SnGe3TeSe3 (Pm), (001)-plane biaxial strain: +2.4%, cell clamped out of plane / DFT-LDA / orientationally averaged effective hole mass (harmonic average): 0.371 m₀ / elastic strain energy: 8.372 meV per atom / ⟨σ∥⟩ (tension positive): 2.177 GPa
InGaO3 (Cm), uniaxial strain ε = +1.5% along [010] / PBE+D3 / orientationally averaged effective hole mass (harmonic average): 2.466 m₀ / elastic strain energy: 1.682 meV per atom / uniaxial stress (tension positive): 2.863 GPa
molybdenum trisulfide, 2D form / GGA-PBE (remark: doubtful: the cells may differ in a second way, such as a distortion that only some of them made, so their differences needn't come from the stated change) / orientationally averaged effective hole mass (harmonic average): 8.030 m₀
Zn5SSe2Te2 (Imm2), uniaxial strain ε = -1.6% along [100] / r2SCAN meta-GGA / orientationally averaged effective hole mass (harmonic average): 0.279 m₀ / elastic strain energy: 1.670 meV per atom / uniaxial stress (tension positive): -1.328 GPa
MgSnO2 (Amm2) / DFT-LDA / orientationally averaged effective hole mass (harmonic average): 0.619 m₀
TlAg3Se2 (C2/m), -2.4% biaxial strain in the (001) plane / WC (remark: doubtful: the gap is so narrow that the bands may be inverted) / orientationally averaged effective hole mass (harmonic average): 0.244 m₀
Na2SnCl6 (Fm-3m) / r2SCAN meta-GGA (remark: doubtful) / orientationally averaged effective hole mass (harmonic average): 1.358 m₀
cadmium fluoride, 2D form, +3.2% uniaxial strain along the shortest lattice vector / RPBE (remark: doubtful) / orientationally averaged effective hole mass (harmonic average): 3.889 m₀
AlB3N4 (Imm2), at a pressure of 6 GPa / rev-vdW-DF2 (remark: doubtful) / orientationally averaged effective hole mass (harmonic average): 1.114 m₀
Na3LiCl3I (R3m), -1% equibiaxial strain in (0001) / GGA-PBEsol / orientationally averaged effective hole mass (harmonic average): 0.615 m₀ / elastic strain energy: 0.736 meV per atom / ⟨σ∥⟩ (tension positive): -0.466 GPa
CsBrF (I4/mmm), -0.75% equibiaxial strain in (001) / GGA-PBEsol (remark: doubtful) / orientationally averaged effective hole mass (harmonic average): 2.600 m₀
orthorhombic barium orthosilicate (Pnma), +1.5% equibiaxial strain in (010) / GGA-PBEsol (remark: doubtful) / orientationally averaged effective hole mass (harmonic average): 2.867 m₀
InGaAlN3 (Imm2) / GGA-PBE / orientationally averaged effective hole mass (harmonic average): 0.563 m₀
LiBiZr2S6 (Pmm2) / GGA-PBEsol / orientationally averaged effective hole mass (harmonic average): 1.087 m₀
In2GeSiO7 (Cm), -2% equibiaxial strain in (001) / GGA-PBEsol / orientationally averaged effective hole mass (harmonic average): 1.776 m₀ / elastic strain energy: 5.593 meV per atom / ⟨σ∥⟩ (tension positive): -3.597 GPa
Cu3In2AlO6 (C2/m), at 3 GPa / GGA-PBE (remark: doubtful) / orientationally averaged effective hole mass (harmonic average): 3.527 m₀
AlB2N3 (C2/m) / r2SCAN+rVV10 (remark: doubtful) / orientationally averaged effective hole mass (harmonic average): 1.025 m₀
Na2HCl (R-3m) / r2SCAN meta-GGA / orientationally averaged effective hole mass (harmonic average): 2.180 m₀
Zn4S3Se (P3m1), uniaxial strain ε = +2% along [0001] / GGA-PBE / orientationally averaged effective hole mass (harmonic average): 0.385 m₀
GeSiN2O (Cc), +1.5% equibiaxial strain in (001) / GGA-PBE / orientationally averaged effective hole mass (harmonic average): 3.323 m₀ / ⟨σ∥⟩ (tension positive): 3.813 GPa
CdZnTe2 (P-4m2), +2.4% equibiaxial strain in (110) / GGA-PBE / orientationally averaged effective hole mass (harmonic average): 0.156 m₀ / elastic strain energy: 4.864 meV per atom / ⟨σ∥⟩ (tension positive): 0.985 GPa
HfZrSi2O8 (I-4m2), uniaxial strain ε = -0.8% along [100] / GGA-PBEsol / orientationally averaged effective hole mass (harmonic average): 2.232 m₀ / elastic strain energy: 0.928 meV per atom / uniaxial stress (tension positive): -3.099 GPa
GaAl3O6 (R3), using the ScAl3O6 cell parameters / r2SCAN meta-GGA / orientationally averaged effective hole mass (harmonic average): 1.871 m₀
Rb2CaH4 (I4/mmm), -1% equibiaxial strain in (110) / mBJ / orientationally averaged effective hole mass (harmonic average): 2.992 m₀